Calculated properties

When Bi2MgTiO6 [P21/c] is calculated with MPB, on r²SCAN with the gap of HSE06, the minimum pitch between two waveguides at 450 nm is 475 nm.

When ZnMoO4 [C2/m] is calculated with MPB, on r²SCAN with the gap of HSE06, the minimum pitch between two waveguides at 450 nm is 622 nm.

When Li3Ba2NbN4 [C2/c, monoclinic] is calculated with MPB, on r²SCAN with the gap of HSE06, the minimum pitch between two waveguides at 450 nm is 506 nm.